Simulation summary

Task: estimate the PBEsol on HSE06 geometries result for F on O's site next to a vacancy of O in hexagonal La2O3 in P-3m1 (charge -3, spin 1, on the O site with 6 La at a mean 2.73 Å and the O site with 4 La at a mean 2.39 Å, about C1 symmetry, nucleus: La with 5 O at 2.36 to 3.12 Å and 1 F at 2.94 Å, 3.84 Å from the atom with the most spin) (remark: hardly checked against measurements for such a metal; the ground state is unsure; the orbital term is left out, and may be large; the isotropic part lacks core polarization).
Answer: isotropic HFCC for lanthanum-139 35.7 MHz and anisotropic HF constant b of ¹³⁹La (defined by A∥ = a + 2b) 6.08 MHz